[HSE] NaSrAlH6 (F-43m): cell volume per atom = 11.2 A^3/atom
[MGGAC] Cd2Zn4S2TeSe3 (C2): electron effective mass = 0.18 mₑ
[DFT-LDA] KAlSnO4 (I-4, #82) (remark: doubtful: it relaxed to a cell whose proportions differ from the given one's by over 8%): cell volume per atom = 16.1 A^3/atom
[TPSS] Ba2SnBiO6 (Fm-3m, #225) (remark: doubtful: it includes the strain energy of another functional's geometry): enthalpy of formation = -2.11 eV/atom
[DFT-LDA] Ba2TiPtO6 (Fm-3m, #225): calculated energy gap = 1.04 eV
[r²SCAN] CsYIn2Br6 (R3): cell volume per atom = 41.3 A^3/atom
[r2SCAN-L] YCoRuP2 (F222, #22): cell volume per atom = 14.6 A^3/atom
[r²SCAN] Mg3NBi (Pm-3m, #221): lowest zone-center optical phonon frequency (negative if imaginary) = 142.5 1/cm, direction-averaged lattice contribution to the thermal conductivity at room temperature = 6.779 W m-1 K-1, mean phonon thermal conductivity κ_ph at room temperature, excluding phonon-isotope scattering = 6.911 W m-1 K-1
[GGA-PBEsol] Pd2PtAl (P4/mmm, #123): cell volume per atom = 14.3 A^3/atom
[GGA-PBEsol] LiCuGa2Se4 (I-42m): Debye temperature derived from elastic moduli = 259.1 K
[r²SCAN] ordered Ba0.5Ca1.5Ag (P4mm, #99): cell volume per atom = 33.6 A^3/atom
[GGA-PBEsol] Rb6OPo2 (P-3m1, #164): electron effective mass = 0.19 mₑ